DFT results

Task: estimate the r2SCAN+rVV10 result for BiMnSe₂Br (C2/m).
Answer: me*[010] 0.20 m0, electron mass 14° off the ab-plane normal 0.58 m0 and electron effective mass me* at 14° from a 1.2 m0

Q: What does r2SCAN+rVV10 give for C₂HK₅N₄ (P4/ncc)?
A: The electron effective mass in the ab plane is 3.3 m0 and the effective electron mass in the c direction is 1.5 m0.

Task: estimate the r2SCAN result for Ga₄NbO₈ (C2/m).
Answer: me*[010] 3.2 m0, electron mass in a direction 7° away from the perpendicular to the b–c plane 7.3 m0 and electron m* at 7° relative to the c axis 24 m0

Q: What does r2SCAN+rVV10 give for Cs₄SrCl₆ (R-3c)?
A: The electron effective mass in the ab plane is 0.47 m0 and the effective electron mass in the c direction is 0.46 m0.